[DFT-PBE] C16 Zr₂Ni, uniaxially strained by -4.5% along [100], zero transverse strain: density of states within about 0.2 eV of the Fermi level = 1.007 states/eV per atom, energy relative to the unstrained cell = 20.83 meV/atom, uniaxial stress, positive in tension = -8.361 GPa
[DFT-PBE] C4 Mo1 Ta2 V1 (C2/m): density of states within about 0.2 eV of the Fermi level = 0.372 states/eV per atom
[RPBE] HfNbTi2Si4 (Pmmm), at 2.5 GPa: density of states within about 0.2 eV of the Fermi level = 0.563 states/eV per atom
[DFT-PBEsol] Cu1 In1 (P4/mmm), initial structure: P4/mmm: density of states within about 0.2 eV of the Fermi level = 0.367 states/eV per atom, mean Fermi velocity = 11.12 10⁵ m/s
[DFT (LDA)] Al1 Mo2 Ru1 (Fm3̄m): density of states within about 0.2 eV of the Fermi level = 1.208 states/eV per atom, mean Fermi velocity = 3.518 10⁵ m/s
[WC] ordered W₀.₈Mo₀.₂N (P6̄m2): density of states within about 0.2 eV of the Fermi level = 0.536 states/eV per atom
[DFT-PBE] N1 Nb2 Si1 (P4/mmm), strained +1.5% in shear between [110] and [001]: density of states within about 0.2 eV of the Fermi level = 0.618 states/eV per atom, mean Fermi velocity = 5.436 10⁵ m/s, energy relative to the unstrained cell = 0.646 meV/atom, shear stress = 0.991 GPa
[optB88-vdW] Heusler TaRu₂Al (Fm3̄m) (remark: doubtful): density of states within about 0.2 eV of the Fermi level = 0.031 states/eV per atom
[DFT-PBEsol] Al6 Co2 Pt1 (P4/mmm), pressure: 4 GPa: density of states within about 0.2 eV of the Fermi level = 0.497 states/eV per atom
[DFT-r2SCAN] Cd1 S1 Se1 Sn1 (Amm2), pressure: 6 GPa: density of states within about 0.2 eV of the Fermi level = 0.184 states/eV per atom, mean Fermi velocity = 4.921 10⁵ m/s
[DFT-PBEsol] Bi2 Cl1 O4 Pr1 (P4/mmm): density of states within about 0.2 eV of the Fermi level = 1.060 states/eV per atom, spin polarisation near the Fermi level = 96.77 %, largest spin moment on one atom = 1.743 μB
[rev-vdW-DF2] Re1 Se4 V1 (P6̄m2), with the lattice vectors of MoReSe₄: density of states within about 0.2 eV of the Fermi level = 0.786 states/eV per atom, spin polarisation near the Fermi level = -3.12 %, largest spin moment on one atom = 0.661 μB
[DFT-PBEsol] ZrTaN2 (P-3m1), on the lattice of ZrMoN2: density of states within about 0.2 eV of the Fermi level = 0.390 states/eV per atom, mean Fermi velocity = 5.175 10⁵ m/s
[DFT-r2SCAN] Ba2 Fe1 O6 Sn1 (P4/mmm) (remark: doubtful): density of states within about 0.2 eV of the Fermi level = 0.077 states/eV per atom, spin polarisation near the Fermi level = 67.29 %
[DFT-PBE] Ge2 In3 (C2/m), with the lattice vectors of In₃Sn₂: density of states within about 0.2 eV of the Fermi level = 0.489 states/eV per atom
[DFT-PBE] Ge1 Ir3 Pt1 Si3 (Pm), +0.8% strain applied along the [010] axis: density of states within about 0.2 eV of the Fermi level = 0.275 states/eV per atom